DFT results

LaReB4 (211) (space group Pbam) by r²SCAN+rVV10 -> surface energy per unit area 2.34 J/m^2